| compound | space group | method | result |
|---|---|---|---|
| Rb2VI5 | Cm | r2SCAN+U+rVV10 | m_h* (∥ b) 0.54 m_e; a-axis hole effective mass 1.6 m_e |
| B2 AlSc | Pm-3m, no. 221 | r²SCAN | shear elastic modulus 46.9 GPa; Young's modulus 118 GPa; Poisson's ratio σ 0.26; density 3.12 g/cc; B 81.9 GPa; elastic anisotropy index Aᵁ 6.6 |
| cubic BiCa2O4 | Fd-3m, no. 227 | r²SCAN | volume 15.6 Å^3/atom |
| Y2Ag3Zn | Fmmm | r²SCAN | width of the photon-energy range with hyperbolic dispersion 0.00 eV; absorptive part ε_2 of the interband dielectric function averaged from 800 to 2500 nm 38 |
| rhombohedral Ag2AlMg4 | R-3m, no. 166 | r²SCAN | bare conduction-electron plasma energy E_p 6.69 eV; minimum principal-axis bare plasma energy ħω_p,min 6.34 eV; energy of the lowest-lying plasmon 10.65 eV; localised surface plasmon Q factor (−ε_1/ε_2) for 633 nm light 0.65; solar energy absorption of an opaque layer 24 %; fraction of daylight transmitted by a 10-nm-thick film 17 % |
| tetragonal Hf4N4Sc | I4/m, no. 87 | r²SCAN | imaginary dielectric function ε_2 (interband only) at 3 eV 6.6; imaginary dielectric function ε_2 (interband only) at 5 eV 4.2 |
| trigonal Cl6Eu2K | P-31m, no. 162 | r2SCAN+rVV10 | Fermi-level DOS projected onto Eu 5d orbitals (per eV per Eu atom) 0.003; Fermi-level DOS projected onto Eu 4f orbitals (per eV per Eu atom) 4.43; Fermi-level DOS projected onto Cl 3p orbitals (per eV per Cl atom) 0.075 |
| monoclinic LiPaS2Se | P2_1/m, no. 11 | r²SCAN | formation enthalpy -1.63 eV atom⁻¹ |